Relaxed structures from a DFT study of the reaction Te(C2H5)2(g) → TeC2H5* + C2H5* (dissociative adsorption; TeC2H5 goes to the Sb atom and C2H5 to the Ga atom) at two bonded surface atoms (bare Ga and bare Sb) on clean GaSb(110)

They can include metastable forms and reference structures, such as a clean host or a free molecule. Learned potentials proposed many of the starting structures, and made any amorphous part.

A slab (C4Ga30H22Sb30Te), relaxed in r2SCAN+rVV10 with the first 24 atoms held:
87
Lattice="12.9505 0 0 0 12.2098 0 0 0 27.5" pbc="T T F"
H 2.158 3.586 6
H 6.475 3.586 6
H 10.792 3.586 6
H 2.158 9.691 6
H 6.475 9.691 6
H 10.792 9.691 6
H 0 0.906 6.122
H 4.317 0.906 6.122
H 8.634 0.906 6.122
H 0 7.011 6.122
H 4.317 7.011 6.122
H 8.634 7.011 6.122
Ga 0 0 7.404
Ga 4.317 0 7.404
Ga 8.634 0 7.404
Sb 2.158 4.579 7.404
Sb 6.475 4.579 7.404
Sb 10.792 4.579 7.404
Ga 0 6.105 7.404
Ga 4.317 6.105 7.404
Ga 8.634 6.105 7.404
Sb 2.158 10.684 7.404
Sb 6.475 10.684 7.404
Sb 10.792 10.684 7.404
Ga 2.156 2.973 9.521
Ga 6.477 2.972 9.516
Ga 10.793 2.974 9.521
Ga 2.16 9.075 9.516
Ga 6.472 9.075 9.515
Ga 10.793 9.077 9.519
Sb -0.001 1.445 9.576
Sb 4.316 1.449 9.573
Sb 8.636 1.447 9.573
Sb 4.316 7.549 9.574
Sb 0 7.551 9.576
Sb 8.633 7.553 9.578
Sb 2.155 4.482 11.709
Sb 6.471 4.479 11.7
Sb 10.789 4.482 11.71
Ga 4.313 6.009 11.699
Ga 8.629 6.013 11.71
Ga 12.949 6.014 11.708
Sb 2.161 10.577 11.708
Sb 6.477 10.587 11.7
Sb 10.798 10.577 11.713
Ga 0.006 12.116 11.709
Ga 4.313 12.117 11.701
Ga 8.641 12.11 11.695
Sb 0.013 1.479 13.846
Sb 4.303 1.476 13.838
Sb 8.626 1.464 13.831
Sb 4.322 7.523 13.845
Ga 6.468 3.006 13.919
Ga 10.792 2.994 13.925
Sb 0.008 7.563 13.861
Sb 8.623 7.553 13.872
Ga 2.185 9.086 13.922
Ga 6.45 9.088 13.902
Ga 10.788 9.088 13.931
Ga 2.164 3.045 13.957
Ga 8.643 5.528 15.54
Ga 4.277 11.689 15.515
Ga 8.636 11.678 15.509
Ga 12.924 11.682 15.511
Ga 0.028 5.565 15.552
Ga 4.374 5.8 15.834
Sb 6.452 10.41 16.234
Sb 6.482 4.234 16.257
Sb 2.204 4.31 16.296
Sb 10.816 4.263 16.281
Sb 2.128 10.387 16.266
Sb 10.778 10.378 16.28
H 7.16 7.431 17.642
Te 4.533 7.527 18.01
C 6.605 7.209 18.554
H 6.687 6.142 18.763
H 1.713 6.227 18.859
H 3.985 5.111 19.066
C 3.789 6.103 19.475
H 6.947 9.14 19.463
C 7.033 8.082 19.715
C 2.318 6.335 19.761
H 8.078 7.88 19.962
H 2.14 7.33 20.17
H 4.412 6.256 20.356
H 1.957 5.598 20.482
H 6.437 7.893 20.609

A slab (C4Ga30H22Sb30Te), relaxed in r2SCAN+rVV10 with the first 24 atoms held:
87
Lattice="12.9505 0 0 0 12.2098 0 0 0 27.5" pbc="T T F"
H 2.158 3.586 6
H 6.475 3.586 6
H 10.792 3.586 6
H 2.158 9.691 6
H 6.475 9.691 6
H 10.792 9.691 6
H 0 0.906 6.122
H 4.317 0.906 6.122
H 8.634 0.906 6.122
H 0 7.011 6.122
H 4.317 7.011 6.122
H 8.634 7.011 6.122
Ga 0 0 7.404
Ga 4.317 0 7.404
Ga 8.634 0 7.404
Sb 2.158 4.579 7.404
Sb 6.475 4.579 7.404
Sb 10.792 4.579 7.404
Ga 0 6.105 7.404
Ga 4.317 6.105 7.404
Ga 8.634 6.105 7.404
Sb 2.158 10.684 7.404
Sb 6.475 10.684 7.404
Sb 10.792 10.684 7.404
Ga 2.157 2.972 9.518
Ga 6.477 2.973 9.519
Ga 10.791 2.974 9.52
Ga 2.162 9.075 9.515
Ga 6.472 9.075 9.516
Ga 10.793 9.077 9.519
Sb 4.317 1.448 9.574
Sb 8.634 1.444 9.576
Sb 12.949 1.447 9.573
Sb 4.317 7.548 9.577
Sb 0.001 7.552 9.578
Sb 8.633 7.554 9.574
Sb 2.162 4.479 11.703
Sb 6.477 4.483 11.703
Sb 10.791 4.484 11.708
Ga 0.004 6.012 11.71
Ga 4.317 6.011 11.706
Ga 8.633 6.016 11.705
Sb 2.159 10.582 11.703
Sb 6.472 10.577 11.707
Sb 10.79 10.578 11.712
Ga 4.319 12.116 11.702
Ga 8.63 12.112 11.706
Ga 12.948 12.111 11.697
Sb 0.006 1.475 13.827
Sb 4.328 1.475 13.84
Sb 8.622 1.47 13.844
Ga 2.168 3.013 13.928
Ga 6.473 3.035 13.939
Ga 10.789 2.995 13.921
Sb 4.311 7.514 13.863
Sb 0.01 7.556 13.868
Sb 8.627 7.564 13.859
Ga 2.185 9.087 13.91
Ga 6.445 9.081 13.918
Ga 10.797 9.09 13.931
Ga 12.946 5.536 15.538
Ga 8.62 5.561 15.54
Ga 4.338 11.686 15.517
Ga 8.653 11.675 15.514
Ga 12.937 11.69 15.498
Ga 4.286 5.796 15.866
Sb 2.158 10.418 16.236
Sb 2.158 4.249 16.266
Sb 6.454 4.29 16.278
Sb 10.777 4.261 16.278
Sb 6.493 10.383 16.263
Sb 10.803 10.381 16.279
H 1.05 7.282 17.587
Te 4.209 7.584 18.019
H 6.571 6.532 18.586
C 1.204 7.404 18.663
H 1.166 8.473 18.873
H 2.53 5.705 18.957
H 4.982 4.594 19.072
C 2.511 6.783 19.114
H 0.369 6.918 19.175
C 5.72 6.628 19.262
C 5.305 5.294 19.845
H 5.97 7.361 20.028
H 2.723 6.999 20.161
H 6.158 4.841 20.357
H 4.5 5.397 20.572

A slab (C4Ga30H22Sb30Te), relaxed in r2SCAN+rVV10 with the first 24 atoms held:
87
Lattice="12.9505 0 0 0 12.2098 0 0 0 27.5" pbc="T T F"
H 2.158 3.586 6
H 6.475 3.586 6
H 10.792 3.586 6
H 2.158 9.691 6
H 6.475 9.691 6
H 10.792 9.691 6
H 0 0.906 6.122
H 4.317 0.906 6.122
H 8.634 0.906 6.122
H 0 7.011 6.122
H 4.317 7.011 6.122
H 8.634 7.011 6.122
Ga 0 0 7.404
Ga 4.317 0 7.404
Ga 8.634 0 7.404
Sb 2.158 4.579 7.404
Sb 6.475 4.579 7.404
Sb 10.792 4.579 7.404
Ga 0 6.105 7.404
Ga 4.317 6.105 7.404
Ga 8.634 6.105 7.404
Sb 2.158 10.684 7.404
Sb 6.475 10.684 7.404
Sb 10.792 10.684 7.404
Ga 2.158 2.976 9.522
Ga 6.476 2.973 9.515
Ga 10.791 2.974 9.521
Ga 2.162 9.073 9.514
Ga 6.468 9.075 9.517
Ga 10.795 9.074 9.514
Sb 0 1.447 9.574
Sb 4.317 1.449 9.572
Sb 8.634 1.445 9.575
Sb 4.316 7.544 9.585
Sb 0.001 7.55 9.576
Sb 8.633 7.558 9.572
Sb 2.158 4.486 11.709
Sb 6.477 4.492 11.69
Sb 10.785 4.489 11.707
Ga -0.001 6.016 11.711
Ga 4.314 6.02 11.731
Ga 8.632 6.027 11.705
Sb 2.162 10.574 11.704
Sb 6.472 10.575 11.711
Sb 10.798 10.57 11.707
Ga 0.003 12.108 11.696
Ga 4.315 12.113 11.695
Ga 8.639 12.097 11.693
Sb 8.633 1.446 13.829
Sb 0.001 1.483 13.819
Sb 4.318 1.493 13.814
Ga 2.157 3.027 13.938
Ga 6.492 3.002 13.886
Ga 10.783 2.999 13.918
Sb 4.319 7.519 13.902
Sb 0.009 7.561 13.87
Sb 8.623 7.566 13.868
Ga 2.184 9.088 13.921
Ga 6.447 9.093 13.934
Ga 10.792 9.094 13.934
Ga 0.009 5.55 15.546
Ga 8.636 5.549 15.534
Ga 4.313 11.718 15.492
Ga 8.625 11.674 15.528
Ga 12.911 11.706 15.494
Ga 4.324 5.737 15.85
Sb 6.495 4.219 16.228
Sb 2.141 10.45 16.221
Sb 2.16 4.253 16.288
Sb 10.796 4.26 16.277
Sb 6.445 10.404 16.273
Sb 10.786 10.386 16.282
H 1.716 7.413 17.72
Te 4.937 7.008 18.247
H 3.338 9.09 18.617
C 1.909 7.467 18.793
H 5.309 4.532 19.113
H 3.572 4.836 19.057
C 3.253 8.1 19.068
H 1.832 6.458 19.204
H 1.115 8.072 19.24
C 4.525 5.226 19.416
H 3.476 8.187 20.132
C 4.529 5.486 20.909
H 5.479 5.904 21.245
H 3.732 6.166 21.209
H 4.371 4.545 21.443

A slab (C4Ga30H22Sb30Te), relaxed in r2SCAN+rVV10 with the first 24 atoms held:
87
Lattice="12.9505 0 0 0 12.2098 0 0 0 27.5" pbc="T T F"
H 2.158 3.586 6
H 6.475 3.586 6
H 10.792 3.586 6
H 2.158 9.691 6
H 6.475 9.691 6
H 10.792 9.691 6
H 0 0.906 6.122
H 4.317 0.906 6.122
H 8.634 0.906 6.122
H 0 7.011 6.122
H 4.317 7.011 6.122
H 8.634 7.011 6.122
Ga 0 0 7.404
Ga 4.317 0 7.404
Ga 8.634 0 7.404
Sb 2.158 4.579 7.404
Sb 6.475 4.579 7.404
Sb 10.792 4.579 7.404
Ga 0 6.105 7.404
Ga 4.317 6.105 7.404
Ga 8.634 6.105 7.404
Sb 2.158 10.684 7.404
Sb 6.475 10.684 7.404
Sb 10.792 10.684 7.404
Ga 2.159 2.957 9.492
Ga 6.473 2.974 9.521
Ga 10.79 2.97 9.522
Ga 2.167 9.081 9.524
Ga 6.475 9.078 9.518
Ga 10.788 9.077 9.517
Sb 4.32 1.438 9.58
Sb 8.629 1.447 9.575
Sb 12.949 1.44 9.578
Sb 0.003 7.56 9.571
Sb 4.32 7.55 9.581
Sb 8.632 7.551 9.575
Sb 2.171 4.494 11.644
Sb 6.472 4.481 11.708
Sb 10.786 4.492 11.705
Ga 4.33 6.029 11.725
Ga 8.623 6.02 11.712
Ga 12.949 6.011 11.692
Sb 2.164 10.567 11.73
Sb 6.483 10.564 11.72
Sb 10.777 10.587 11.701
Ga -0.001 12.097 11.703
Ga 4.33 12.097 11.707
Ga 8.624 12.128 11.712
Sb 12.938 1.468 13.834
Ga 2.187 2.923 13.763
Sb 12.942 7.602 13.822
Sb 4.368 1.444 13.85
Sb 8.625 1.483 13.853
Ga 10.788 3.016 13.923
Sb 4.319 7.481 13.915
Sb 8.617 7.558 13.871
Ga 6.432 9.08 13.948
Ga 10.766 9.117 13.923
Ga 6.485 3.061 13.964
Ga 2.214 9.081 13.962
Ga 12.77 5.639 15.512
Ga 0.007 11.671 15.501
Ga 4.336 11.653 15.545
Ga 8.629 11.676 15.516
Ga 8.591 5.568 15.575
Sb 2.173 4.519 15.865
Ga 4.45 5.967 16.105
Sb 10.743 4.248 16.318
Sb 6.468 4.262 16.33
Sb 2.157 10.4 16.293
Sb 6.492 10.365 16.3
Sb 10.796 10.394 16.268
H 1.276 2.298 17.082
H 3.816 2.088 17.232
C 1.905 3.09 17.498
H 1.557 7.518 17.475
C 3.226 2.557 18.024
Te 4.14 7.386 18.249
H 1.332 3.601 18.273
C 1.972 7.197 18.433
H 3.837 3.352 18.456
H 1.76 6.138 18.584
H 3.057 1.803 18.799
H 1.679 9.101 19.414
C 1.456 8.045 19.577
H 0.37 7.942 19.661
H 1.899 7.746 20.528

A slab (C4Ga30H22Sb30Te), relaxed in r2SCAN+rVV10 with the first 24 atoms held:
87
Lattice="12.9505 0 0 0 12.2098 0 0 0 27.5" pbc="T T F"
H 2.158 3.586 6
H 6.475 3.586 6
H 10.792 3.586 6
H 2.158 9.691 6
H 6.475 9.691 6
H 10.792 9.691 6
H 0 0.906 6.122
H 4.317 0.906 6.122
H 8.634 0.906 6.122
H 0 7.011 6.122
H 4.317 7.011 6.122
H 8.634 7.011 6.122
Ga 0 0 7.404
Ga 4.317 0 7.404
Ga 8.634 0 7.404
Sb 2.158 4.579 7.404
Sb 6.475 4.579 7.404
Sb 10.792 4.579 7.404
Ga 0 6.105 7.404
Ga 4.317 6.105 7.404
Ga 8.634 6.105 7.404
Sb 2.158 10.684 7.404
Sb 6.475 10.684 7.404
Sb 10.792 10.684 7.404
Ga 2.159 2.958 9.492
Ga 6.474 2.972 9.521
Ga 10.791 2.971 9.52
Ga 2.165 9.081 9.524
Ga 6.474 9.077 9.517
Ga 10.788 9.077 9.518
Sb 4.318 1.438 9.581
Sb 8.633 1.447 9.575
Sb 12.947 1.44 9.577
Sb 0.002 7.558 9.575
Sb 4.318 7.551 9.578
Sb 8.632 7.552 9.575
Sb 2.17 4.494 11.646
Sb 6.473 4.482 11.705
Sb 10.785 4.491 11.705
Ga 4.33 6.028 11.719
Ga 8.625 6.021 11.711
Ga 12.949 6.009 11.7
Sb 2.156 10.566 11.731
Sb 6.484 10.577 11.709
Sb 10.779 10.574 11.711
Ga 4.322 12.098 11.71
Ga 8.631 12.127 11.711
Ga 12.942 12.096 11.699
Sb 12.932 1.465 13.828
Ga 2.179 2.921 13.765
Sb 4.365 1.448 13.856
Sb 8.618 1.482 13.853
Ga 10.781 3.012 13.92
Sb 4.333 7.512 13.887
Sb 0.003 7.563 13.856
Sb 8.617 7.562 13.868
Ga 6.447 9.1 13.931
Ga 10.784 9.098 13.938
Ga 6.481 3.067 13.964
Ga 2.207 9.08 13.962
Ga 0.015 11.671 15.501
Ga 4.346 11.651 15.542
Ga 8.635 11.675 15.516
Ga 8.563 5.572 15.568
Ga 12.775 5.597 15.569
Sb 2.218 4.523 15.862
Ga 4.45 6.008 16.062
Sb 10.699 4.237 16.317
Sb 6.435 4.273 16.328
Sb 2.166 10.401 16.292
Sb 6.5 10.361 16.295
Sb 10.804 10.397 16.273
H 0.401 2.102 17.161
H 2.946 2.32 17.183
C 2.286 3.118 17.535
H 1.536 7.521 17.455
C 0.94 2.582 17.983
Te 4.118 7.384 18.235
H 2.807 3.65 18.334
H 0.295 3.374 18.369
C 1.949 7.196 18.412
H 1.732 6.137 18.559
H 1.066 1.838 18.775
H 1.661 9.098 19.4
H 0.349 7.942 19.645
C 1.435 8.042 19.559
H 1.878 7.739 20.509

A slab (C4Ga30H22Sb30Te), relaxed in r2SCAN+rVV10 with the first 24 atoms held:
87
Lattice="12.9505 0 0 0 12.2098 0 0 0 27.5" pbc="T T F"
H 2.158 3.586 6
H 6.475 3.586 6
H 10.792 3.586 6
H 2.158 9.691 6
H 6.475 9.691 6
H 10.792 9.691 6
H 0 0.906 6.122
H 4.317 0.906 6.122
H 8.634 0.906 6.122
H 0 7.011 6.122
H 4.317 7.011 6.122
H 8.634 7.011 6.122
Ga 0 0 7.404
Ga 4.317 0 7.404
Ga 8.634 0 7.404
Sb 2.158 4.579 7.404
Sb 6.475 4.579 7.404
Sb 10.792 4.579 7.404
Ga 0 6.105 7.404
Ga 4.317 6.105 7.404
Ga 8.634 6.105 7.404
Sb 2.158 10.684 7.404
Sb 6.475 10.684 7.404
Sb 10.792 10.684 7.404
Ga 2.159 2.959 9.498
Ga 6.474 2.97 9.517
Ga 10.793 2.971 9.52
Ga 2.164 9.081 9.522
Ga 6.474 9.08 9.52
Ga 10.789 9.077 9.518
Sb 4.318 1.438 9.583
Sb 8.635 1.448 9.572
Sb 12.949 1.439 9.578
Sb 0.002 7.559 9.573
Sb 4.318 7.553 9.574
Sb 8.631 7.552 9.578
Sb 2.167 4.49 11.659
Sb 6.469 4.48 11.699
Sb 10.788 4.491 11.704
Ga -0.001 6.009 11.695
Ga 4.326 6.025 11.708
Ga 8.624 6.017 11.713
Sb 2.157 10.563 11.732
Sb 6.485 10.585 11.711
Sb 10.784 10.577 11.71
Ga 4.315 12.102 11.716
Ga 8.637 12.127 11.705
Ga 12.949 12.1 11.705
Sb 8.623 1.487 13.839
Sb 12.94 1.463 13.841
Ga 2.171 2.955 13.814
Sb 0.002 7.565 13.846
Sb 4.341 1.445 13.87
Ga 6.47 3.044 13.94
Ga 10.789 3.01 13.917
Sb 4.344 7.515 13.867
Sb 8.618 7.556 13.872
Ga 6.452 9.105 13.929
Ga 10.781 9.098 13.934
Ga 2.209 9.073 13.961
Ga 0.008 11.656 15.506
Ga 8.629 11.687 15.503
Ga 8.586 5.557 15.566
Ga 12.788 5.618 15.578
Ga 4.319 11.64 15.553
Sb 2.246 4.586 15.911
Ga 4.526 6.024 16.039
Sb 6.462 4.238 16.302
Sb 10.725 4.233 16.316
Sb 2.148 10.367 16.305
Sb 6.496 10.376 16.287
Sb 10.787 10.395 16.269
H 0.586 1.996 17.08
H 3.095 2.462 17.279
C 2.334 3.186 17.584
C 1.021 2.515 17.939
H 7.019 7.502 17.853
Te 4.341 7.478 18.169
H 0.28 3.234 18.29
H 2.74 3.766 18.415
H 1.17 1.775 18.731
C 6.437 7.257 18.743
H 6.588 6.208 18.995
H 6.611 9.225 19.625
C 6.768 8.18 19.898
H 7.817 8.063 20.185
H 6.155 7.962 20.774
